Within optB88-vdW//rev-vdW-DF2, SiH₂I₂ adsorbed on Si-terminated PtSi(011) (axes b < a < c) carrying 6.3 preadsorbed I per nm² (A = 1.58 nm²) (remark: the same calculation in rev-vdW-DF2 missed its lab check on clean surfaces; the surface itself rearranges) is found to have an adsorption energy (negative if bound) of -0.52 eV. aqueous-phase scission of the Si-N linkage of the cluster Si(NHSiH₃)(NH₂)₂-NH₂ (model for Si3N4) by HO₂⁻, keeping the anion's O-O bond unbroken (3 additional explicit water molecules, 1 M etchant, associative mechanism) was studied in LC-ωPBE-D3(BJ)/SMD//B3LYP-D4 (remark: this method missed its lab check; the change with temperature is unreliable; ωB97M-V's Si-N barriers are far below those from measured etch rates), where its log10 of the Eyring rate per bond in s⁻¹ (80 °C, 1 mol/L of etchant) equals 5.2. Within r²SCAN+rVV10, the band of the O-H stretch of weakly hydrogen-bonded OH bonded to Si (the 2nd highest in wavenumber of 3 such; 2 modes per cell) at the reacting site after the step O-H* + HfCp2Cl2 → O-Hf(C5H5)2Cl* + HCl on SiO₂(101) (α-cristobalite, 4.9 single silanols/nm²) (simulation cell of 1.6 nm²) (remark: the product may have lower forms) is found to have a mean length of the stretching bonds of 0.966 Å, a Cartesian force constant between the bond's two atoms (along the bond) of 48.1 eV/Å² and a hydrogen-bond length from H to O of 2.39 Å. Within TASK on r²SCAN+rVV10 geometries, a short-circuited Au(001)/KNbO₃(001)/Au(001) capacitor with a tetragonal P4mm film (16-cation-plane film, NbO₂-terminated at the bottom and KO-terminated at the top, Au (fcc) strained to the film in-plane lattice, sharp interfaces, single domain, polarization up, toward the top electrode) (remark: the same calculation in HSE06 missed its lab check; sensitive to the k-mesh; a band edge is near the Fermi level in r2SCAN+rVV10, so carriers may spill into the film) is found to have an electron barrier (interface that the polarization points away from) of 0.37 eV, an electron barrier (interface that the polarization points toward) of 1.67 eV, a hole barrier (interface that the polarization points away from) of 2.08 eV and a hole barrier (interface that the polarization points toward) of 0.78 eV. Within r2SCAN, C on O's site with added H near the interface of amorphous HfO2 on amorphous InGa3Zn2O8 (0.1 Å into the amorphous HfO2 from interface 1) (remark: one site in one model; not checked against measurements) is found to have a binding energy (positive if bound) relative to a free H atom (charge -1 before and after) of 3.90 eV. gaseous Ni(OH)(dmamp) (name: (1-dimethylamino-2-methyl-2-propoxo)(hydroxo)nickel) was studied in ωB97M-V//ωB97X-D3(BJ), where its Ni 3d share of the extra electron's orbital in the relaxed anion equals 90 %, its O 2p share of the extra electron's orbital in the relaxed anion equals 7 % and its root-mean-square radius of the extra electron's orbital in the relaxed anion equals 1.0 Å. S(O)₂(OH)(OOH) + SiH(OH)(SiH₃)₂ → H₂SO₄ + Si(OH)₂(SiH₃)₂ (in water) (undissociated species, c = 1 mol/L, pure H2O as implicit solvent only) was studied in PBE0-D3(BJ)/SMD//B3LYP-D4 (remark: checked against only a few measurements), where its Gibbs energy of reaction at 25 °C equals -445.1 kJ/mol. Ba on Bi's site in Aurivillius-phase SrBi2Ta2O9 (space group Cmc21) was studied in DD-RSH-CAM (remark: this method missed its lab check), where its transition level above valence band (+3/+2) equals 1.29 eV, its transition level below conduction band (+3/+2) equals 3.14 eV, its transition level above valence band (+2/-1) equals 1.59 eV and its transition level below conduction band (+2/-1) equals 2.84 eV. decomposition of surface-bound Ni(cyclo-C(CHCH₃)CHCHCHCH) to adsorbed Ni and adsorbed cyclo-C(CHCH₃)CHCHCHCH on nickel (111) was studied in harmonic transition-state theory on rev-vdW-DF2 (remark: this method missed its lab check on barriers; an adsorbate's ring lies on the surface, and has nearly left its metal), where its log10 of the forward rate constant in s⁻¹ (200 °C) equals 8.7, its log10 of the forward rate constant in s⁻¹ (300 °C) equals 9.3 and its log10 of the forward rate constant in s⁻¹ (400 °C) equals 9.8. An O atom (bonded to 2 In and 2 Zn; 3.12 Å from the defect) at an O vacancy holding one H (charge -1; as H on metal; the missing O was bonded to 1 In and 3 Zn; nearest metals Zn at 1.8 Å, Zn at 2.0 Å, Zn at 2.2 Å, In at 2.7 Å and Zn at 3.0 Å) in non-crystalline In-Zn oxide of metal composition In:Zn = 1:5 was studied in HSE06 on r²SCAN geometries (remark: such values missed their lab check; a learned potential made the glass; it may ionize in a larger cell; metals trap two of the electrons, and in HSE06 such forms are almost never as stable as charge +1; includes a lasting rearrangement of the glass), where its quadrupole coupling C_Q of ¹⁷O equals 2.47 MHz. An In atom (bonded to 6 O; 3.89 Å from the defect) at an O vacancy holding two H (charge 0; as two H on metals; the missing O was bonded to 2 In and 2 Zn; nearest metals In at 2.0 Å, Zn at 2.1 Å, Zn at 2.2 Å, In at 2.9 Å and Ga at 3.1 Å) in amorphous mixed oxide of indium, gallium and zinc in the atomic proportions 1:1:4 was studied in r2SCAN (remark: such values missed their lab check, which had only other elements; a learned potential made the glass), where its quadrupole coupling C_Q of ¹¹⁵In equals 169 MHz and its field-gradient asymmetry η equals 0.58. Within DD-PBE0 on HSE06 geometries, a substitutional Si impurity at the Al site neighboring a substitutional Y impurity at the Al site (Si_Al–Y_Al) in alpha-alumina (space group R3̄c) (charge 0, spin 1/2, about C3 symmetry, nucleus: O with 1 Si at 1.71 Å and 3 Al at 1.90 to 2.11 Å, 1.71 Å from the atom with the most spin, mean of 3 alike) (remark: this charge is never the stable one) is found to have an isotropic ¹⁷O hyperfine coupling a of -41.3 MHz, an axial ¹⁷O hyperfine coupling b (A∥ = a + 2b) of -5.22 MHz and a net spin on the atom (in its Voronoi cell) of 0.030 electrons. Within ωB97M-V/SMD//B3LYP-D4, the transition state in the aqueous cleavage of the Si-H bond of Si(SiH3)(OH)2-H (a cluster model of silicon) by acid hydrolysis with H3O⁺ (3 further explicit waters, etchant at 1 mol/L, direct path with no adduct; at this point: Si-O forms, Si-H breaks and 2 H transfers) is found to have a Si-H Wiberg bond order (bond to the leaving group) of 0.39, an intrinsic atomic orbital charge on the central Si of 1.39 e, an intrinsic atomic orbital charge on the leaving H of -0.26 e and a Si-O Wiberg bond order (forming bond) of 0.40. Within r²SCAN+rVV10, the reaction O-H* + O-WF5* → (O)2WF4* + HF (later ligand exchange; following O-H* + WF6 → O-WF5* + HF; the grafted W is bonded to two O of the surface) on (1̄11) surface of monoclinic HfO₂, hydroxylated with 2.3 terminal and 2.3 bridging OH per nm² (simulation cell of area 1.31 nm²) is found to have a highest occupied level of the slab (after the step, with any gaseous product gone, relative to vacuum) of -7.16 eV, a lowest unoccupied level of the slab (after the step, with any gaseous product gone, relative to vacuum) of -4.62 eV and a change in the cell's outward dipole (after the step, with any gaseous product gone, from the surface before the step) of 0.36 e Å. The etch step (*Ge)Ge(OH)3 + H2O(g) + NH3(g) → *GeH + Ge(OH)4(g) + NH3(g) (H2O breaking the last Ge-Ge back bond, with NH3 as the proton's relay; once the site has reacted with 2 H2O) on H-covered Ge(111) with one adatom bound to each topmost Ge (in-plane cell area of 1.25 nm²) was studied in rev-vdW-DF2//r²SCAN+rVV10 (remark: not checked against measurements), where its co-adsorption energy of both molecules before reaction (negative if bound) equals -0.97 eV. a single interstitial Zn atom in a-Na₂Si₂O₅ (+2 charge state, average over supercells) was studied in DD-PBE0 on r²SCAN geometries (remark: not checked against measurements; a learned potential made the glass; a lower path may be missing), where its barrier to migrate 10 Å from its lowest site equals 1.91 eV. Within r2SCAN, interstitial H near the interface of ZrO₂/SiO₂ on Si(001) (1.4 Å deep in a-ZrO₂ from interface 3, the 2nd SiO₂/ZrO₂ interface, bonded to 1 O at q = +1, to 2 Zr at q = -1) (remark: one site in one model; shallow levels aren't counted) is found to have a stable charge with the Fermi level at the VBM of Si of 1 e and a stable charge with the Fermi level at the CBM of Si of -1 e. A Ga substitutional neighboring a Sn substitutional (Ga_Si–Sn_Si) in diamond cubic silicon (space group Fd3̄m) (global-minimum configuration found for each charge state) was studied in HSE06, where its relaxation volume (charge 0) equals 14.9 Å³, its slope of the formation energy with tensile biaxial strain in the (001) plane (charge 0) equals -115 meV/%, its slope of the formation energy with tensile strain under uniaxial stress along [110] (charge 0, minimum over orientations) equals -81 meV/% and its slope of the formation energy with tensile strain under uniaxial stress along [110] (charge 0, maximum over orientations) equals -26 meV/%. Sc- and P-codoped o-HfO₂ (Pca2₁), Sc at 3.12% and P at 3.12% of the cation sublattice (fully relaxed, one Hf₃₀ScPO₆₄ SQS, uniform shift-across (SA) switching path through Pbcm, O passing through the cation planes) was studied in r²SCAN+rVV10 (remark: this method missed its lab check; real films switch at far lower fields), where its intrinsic coercive field from the path's steepest slope (forward) equals 33.4 MV/cm and its intrinsic coercive field from the path's steepest slope (backward) equals 36.6 MV/cm. Within RPBE, an isolated Pt adatom on W(211) (remark: the same calculation in r2SCAN+rVV10 missed its lab check on barriers) is found to have a hopping diffusion barrier in the easiest direction of 0.376 eV. Within r²SCAN+rVV10, the reaction O-ZnCl* + H2O → O-Zn(OH)* + HCl (co-reactant's ligand exchange; following O-H* + ZnCl2 → O-ZnCl* + HCl; the grafted Zn is bonded to one O and one OH of the surface) on hydroxylated wurtzite ZnO(0001), with 5.6 bridging OH per nm² (1.08 nm² cell) (remark: includes a rearrangement of the surface; the polar slab has an unscreened field; the reference surface relaxed to a lower form; the surface rearranged as it relaxed) is found to have a zero-point correction to the adsorption energy before reaction of 0.09 eV. A substitutional Cl impurity at the O site neighboring a H interstitial defect (Cl_O–Hᵢ) in monoclinic zirconia (charge -1, spin 1/2, on the O site with 3 Zr at a mean 2.09 Å, about C1 symmetry, nucleus: H with 2 Zr at 1.94 to 2.11 Å and 1 O at 2.20 Å, part of the defect, 3.52 Å from the atom with the most spin) was studied in HSE06, where its principal ¹H hyperfine value (smallest in size) equals -1.24 MHz, its principal ¹H hyperfine value (middle in size) equals -1.67 MHz and its principal ¹H hyperfine value (largest in size) equals 2.60 MHz. Within r2SCAN, an O atom (of a hydroxyl; neighbours Zn at 2.00 Å (which has 4 O), In at 2.16 Å (6 O), In at 2.29 Å (5 O); H at 1.010 Å; 1.01 Å from the defect) at interstitial H (charge -1; as a hydroxyl; nearest metals Zn at 2.5 Å, Zn at 2.6 Å, Zn at 2.6 Å, Ga at 2.7 Å and In at 2.7 Å) in amorphous In-Ga-Zn oxide (In:Ga:Zn = 2:1:3) (remark: such values missed their lab check; a learned potential made the glass; it may ionize in a larger cell; metals trap two of the electrons, and in HSE06 such forms are almost never as stable as charge +1) is found to have a quadrupole coupling C_Q of ¹⁷O of -3.40 MHz and a field-gradient asymmetry η of 0.13. Within RPBE, an intact Si–O bond near the interface between SiO₂ and Si(001) (0.7 Å into the amorphous SiO2 from interface 1, total charge 0, reaction: among the atoms of Si-O + HCl, a step that breaks Cl-H and forms Si-Cl and O-H) (remark: one path at one site in one model; a more direct path may be much lower; not checked against measurements) is found to have a forward barrier of 1.75 eV and a reverse barrier of 0.15 eV.